Calculated properties

La2CeO5 (space group Pnma) / DFT (r2SCAN) / density 6.01 g/cm3 / energy above the lowest-energy combination of other phases 67 meV/atom / atomization energy per atom 6.88 eV/atom
BaSrPI (space group R3m) / DFT (r2SCAN) / calculated energy gap 1.8 eV
Y2Mn2Co15 (space group P6_3/mmc) / DFT (r2SCAN) / density 7.97 g/cm3 / energy above the lowest-energy combination of other phases 14 meV/atom / atomization energy per atom 4.60 eV/atom / electronic DOS g(EF) 0.82 per eV per atom
La3Cu3Bi4 (space group I-43d) / hybrid DFT (HSE06) / magnetic moment 0.0 μB per atom
LaEu3Rh2Si6 (space group P6/mmm) / DFT (r2SCAN) / formation enthalpy -0.8 eV/atom
CdNiO3 (space group P6_3/mmc) / r2SCAN+U / magnetic moment 0.0 μB per atom
Fe3CoRh4 (space group Im-3m) / DFT (r2SCAN) / atomic volume 13 Å^3/atom
Y2Au5In (space group R-3m) / DFT (r2SCAN) / formation enthalpy -0.7 eV/atom